Computed values

Crystal  Space group  System  Functional  Remark  Result
AsB₆N₃P₂  P31m, No. 157  -  GFN1-xTB (tight binding)  -  V/N 9 A^3/atom
Pt2GeSi  Pmn21  -  AM05  doubtful: it includes the strain energy of another functional's geometry  formation energy from the elements -0.6 eV/atom
Ag₂PdSn (100) surface  Pmn2₁, No. 31  7.0 Å slab  PBEsol  -  work function 4.7 eV
H₂Mg₂O₃  P-3m1, No. 164  nanosheet, 2-layer slab  PBE+D3(BJ)  -  separation of the outermost nuclei along the surface normal 13.73 angstrom; average interlayer distance d 7.267 angstrom
BInP₂ (11-20) surface  R3m, No. 160  3.7 Å slab  PBEsol  doubtful: it includes the strain energy of another functional's geometry  surface energy γ 0.2 J m-2
C₂SiTi (10-10) surface  P6₃mc, No. 186  8.4 Å slab  PBEsol  -  valence band maximum below the vacuum level 5.0 eV
tetrataenite (FeNi)  -  (110) face, 14.0 Å slab  PBEsol  -  surface energy γ 2.8 J m-2
BrCsI₅RbSi (010) surface  Imm2, No. 44  4.0 Å slab  PBEsol  -  electron affinity χ 4.5 eV
GaLiS₂ (100) surface  Pmn2₁, No. 31  13.3 Å slab  LDA  -  electron affinity χ 3.9 eV
Cu₃Ir₃NiPt₂  P31m, No. 157  -  PET-OMat-S (machine-learned potential)  -  formation energy from the elements 0.0 eV/atom
ordered Ga₀.₈Al₀.₂N  I-4, No. 82  selenium atom occupying a nitrogen lattice site (next to 4 Ga), site fraction 1/15  MACE-MPA-0 (machine-learned potential)  -  ΔE_sub 2.0 eV
CoFe₄ (110) surface  I4/m, No. 87  9.0 Å slab  PBE  -  work function 4.0 eV